Crystal  Symmetry  Case  Functional  Remark  Result  measured
Ba₂Au₄ZnGaIn₂  C222, orthorhombic  +1% biaxial strain in the (001) plane  PBEsol  -  atomic volume 24.0 Å³/atom  -
Ir  -  +1.6% biaxial strain in the (111) plane  PBEsol  -  electron-phonon resistivity at 300 K 5.0 μΩ-cm  unstrained Ir (ccp, Fm-3m): resistivity 4.71 μΩ cm (273 K)
Cs2ThCl4I2  C2/m  -  PBEsol  -  mean high-frequency relative permittivity 3.229; n∞ (orientational average) 1.797  -
GeSe₂  R-3m, rhombohedral  -  HSE06+D3(BJ)  doubtful: it relaxed to a cell whose proportions differ from the given one's by over 8%  lowest optical phonon frequency at Γ (imaginary shown as negative) 95.85 cm^-1  -
Hg₃ZnSeTe₃  Pmm2, orthorhombic  -  PBEsol  -  atomic volume 31.3 Å³/atom  -
Hf₂Ti₂Se₅S₃  P1, triclinic  -  optB88-vdW  doubtful: it includes the strain energy of another functional's geometry  E_mix (ref. HfTiS₄ and HfTiSe₄, both C2/c) 3.583 meV per atom  -
Ti₂PtS₄Se₂  C2/m, monoclinic  on the lattice of Sn2PtS4Se2  r2SCAN+D3(BJ)  without LO-TO splitting  highest Γ-point phonon frequency 345 cm^-1  -
Co₃RuPd₄Si₄  I-42m, tetragonal  -  PBEsol  -  electronic density of states near the Fermi level (within about 0.4 eV) 0.865 states/eV per atom; spin polarization P close to the Fermi level -20.61 %; G_VRH 57.75 GPa; Young's modulus (Voigt–Reuss–Hill average) 158.4 GPa; maximum zone-centre vibrational frequency of the computational cell 428.6 cm^-1; highest spin moment of any atom 0.488 μ_B  -
K₂PbHfTe₄  P2/m, monoclinic  -  HSE06  -  atomic volume 35.4 Å³/atom  -
Al₆N₃PAs₂  P31m, trigonal  -  PET-OMAD-S (machine-learned potential)  without LO-TO splitting  highest Γ-point phonon frequency 615 cm^-1  -
PoGa₂Se₄  I4/m, tetragonal  -  r2SCAN  without LO-TO splitting  highest Γ-point phonon frequency 286 cm^-1  -
Ca₂TaO₃  C2/m, monoclinic  on the lattice of Ca2VO3  TASK  doubtful: a missing or small moment may come from starting with too little spin, or none  electronic density of states near the Fermi level (within about 0.4 eV) 0.253 states/eV per atom  -
ordered Rb₁.₅K₀.₅Te  P-4m2, tetragonal  -  PBEsol  -  reciprocal of the direction-averaged inverse hole effective mass 2.196 m_e; G_VRH 5.86 GPa; Young's modulus (Voigt–Reuss–Hill average) 15.30 GPa; elastic stiffness coefficient c11 20.75 GPa; elastic stiffness coefficient c12 9.70 GPa  -
Ni₅Pb  R32, rhombohedral  -  HSE06  -  electronic density of states near the Fermi level (within about 0.2 eV) 0.316 states/eV per atom; spin polarization P close to the Fermi level -15.23 %; highest spin moment of any atom 0.932 μ_B  -
ilmenite-type MgGeO₃  -  +3% biaxial strain in the (10-10) plane  HSE06+BSE  -  refractive index at λ = 589 nm from the Bethe–Salpeter equation 1.943  unstrained MgGeO3 (phase not stated): refractive index 1.755 (at 589 nm, middle principal value)
spinel Zn₂SnO₄  Fd-3m, cubic  -  PBEsol  -  lowest optical phonon frequency at Γ (imaginary shown as negative) 106.6 cm^-1  -